[DFT-r2SCAN] NbWReS₆ (niobium tungsten rhenium sulfide), nanosheet (remark: doubtful: it includes the strain energy of another functional's geometry): E_form = -0.95 eV/atom
[rSCAN] SnWO₅ (tin tungsten oxide) (Pm) (remark: doubtful: it includes the strain energy of another functional's geometry): E_form = -1.97 eV/atom